DFT results

formula; space group; method; result
ZnSc2S4; Pnma; r2SCAN; mean electron effective mass 1.40 electron masses
BaCa4Mg2; Cmmm; r2SCAN; states at the Fermi level 1.11 per eV per atom
MnPd5Sb; P4/mmm; r2SCAN; "electrons per atom (filled shells, Sb 5p) 3.2; band centre from the Fermi level (filled shells, Sb 5p) -4.17 eV"
Ti2PdZn; I4/mmm; r2SCAN; states at the Fermi level 0.79 per eV per atom
CuN3; I41/amd; r2SCAN+rVV10; "mean Bader basin volume (Cu) 12.1 Å³; mean Bader basin volume (N) 11.1 Å³"
SrSnOTe; Pnma; r2SCAN+rVV10; "field gradient Vzz (O) 6.50 ×10²¹ V/m²; field gradient's asymmetry (O) 0.11; quadrupole coupling size (O) 4.03 MHz; highest NQR line (O) 1.20 MHz; field gradient Vzz (Te) -15.8 ×10²¹ V/m²; field gradient's asymmetry (Te) 0.28"
H5RbSi; Ima2; r2SCAN; "electron density of states mass 0.49 m_e; effective density of conduction states at 300 K 8.5e+18 per cm³; distance to the next conduction band 1.91 eV; hole mass 1.3 m_e; hole density of states mass 2.1 m_e; effective density of valence states at 300 K 7.4e+19 per cm³"
AgSeTe2Y4; P2/m; r2SCAN+rVV10; "nearest neighbours (Ag–Y) 2.90 Å; nearest neighbours (Y–Se) 2.91 Å; nearest neighbours (Y–Te) 3.09 Å"